DFT results

compound & symmetry & case & method & remark & result \\
\hline
MgSn$_2$HgTe$_4$ & P2/m, monoclinic & neutral vacant Sn site (site 2 of 2), 32-atom cell, μ$_i$ = μ$_i$(pure element) & BLYP & doubtful: it includes the strain energy of another functional's geometry & E$_{form}$ 0.03 eV \\
Bi2Si2O7 & C2/m & Sn substituting for Si, 1 in 6 & DFT-r2SCAN & - & unit-cell edge length a 7.120 Å; cell parameter along the b axis 9.301 Å; cell length c 4.829 Å; mean dopant-site bond length (CN = 4) 1.935 Å; change in average atomic volume 3.134 % \\